Calculated properties

copper bromide (CuBr) (#181) was studied in rev-vdW-DF2, where its mass per unit volume equals 5.74 g/cc and its DOS at the Fermi level equals 0.004 per eV per atom. Experimentally, CuBr (γ, F-43m) has a density of 5.132 g/cm³ (289 K, pycnometry). Within r²SCAN, rubidium niobium fluoride (RbNbF₆) (#132) is found to have a mass per unit volume of 3.29 g/cc, a ΔE vs. competing phases of -59 meV atom⁻¹ and a cohesive energy of the solid of 4.96 eV per atom. Within r²SCAN, PdSrBaTeO₆ (#82) is found to have a mass per unit volume of 6.60 g/cc, a ΔE vs. competing phases of 75 meV atom⁻¹ and a cohesive energy of the solid of 4.64 eV per atom. Within r²SCAN+U, copper iron fluoride (Cu₂FeF₉) (#164) is found to have a mass per unit volume of 3.67 g/cc and a ΔE vs. competing phases of 26 meV atom⁻¹.